When As substituting for S (site 4 of 4) in KCrP2S7 (C2) (7.14% As) is calculated with PBE, the a-axis lattice constant is 8.679 Å, the unit-cell edge length b is 9.792 Å, the cell parameter along the c axis is 6.613 Å, the mean nearest-neighbor distance dNN of the dopant site is 2.289 Å and the relative change in mean atomic volume is 0.601 %.